Simulation summary

compound; symmetry; system; theory; remark; result
Ti2Al3C4; P63/mmc; (0001) surface; r2SCAN; on the Al side of (0001), next to Al and C; "N2 dissociation barrier starting from the gas-phase molecule at the r2SCAN level 1.51 eV; DFT-r2SCAN transition-state energy for bond cleavage in N2 1.507 eV"
RbAsO2; Pbcm; -; HSE06; -; calculated smallest direct band-gap energy E_g,dir 5.17 eV
Mg4CsP3 (001); P4/mmm; atoms: as cut, against: water; HSE06, as a correction to r²SCAN+rVV10; -; "ionisation potential at the HSE06 level 1.92 eV; EA (HSE06) -0.10 eV"
rock-salt BaO; Fm-3m; -; r²SCAN (on a learned potential's structures, which DFT didn't relax again where its forces were small, with any size correction from that potential's own relaxations); -; interstitial Cu migration barrier along the lowest-energy path 0.496 eV
As4S4; C2/c; -; r2SCAN; -; net spin moment 0.00 μB per atom
NiSc2Si; P2_1/m; -; r2SCAN; -; "modulus of rigidity 56 GPa; Young's modulus of elasticity 142 GPa"
Ga4CoGd2Ge2 (114); I4/mmm; -; r2SCAN; -; work function 4.17 eV
Ca5Ge3; I4/mcm; -; r²SCAN+rVV10; -; "modulus of rigidity 31 GPa; Young's modulus of elasticity 75 GPa"